compound; space group; functional; result
MgMnNi4; F-43m; r2SCAN meta-GGA; "interband ε2 (0.5 eV) 139; interband ε2 (0.75 eV) 65; interband ε2 (1 eV) 44; interband ε2 (1.25 eV) 32; interband ε2 (1.5 eV) 24; interband ε2 (2 eV) 16"
La2Mn2Si2C; C2/m; r2SCAN meta-GGA; "electrons per atom (filled shells, La 5d) 2.2; electrons per atom (filled shells, La 4f) 0.2; band centre from the Fermi level (filled shells, La 4f) -1.98 eV; electrons per atom (filled shells, Mn 3d) 5.7; band centre from the Fermi level (filled shells, Mn 3d) -2.81 eV; electrons per atom (filled shells, Si 3p) 3.1"
Ag2Au8In3; C2/m; r2SCAN meta-GGA; states at Fermi level with spin-orbit coupling 0.34 per eV per atom
Zn2NiTeO6; C2/c; HSE06 hybrid DFT; computed band gap 2.23 eV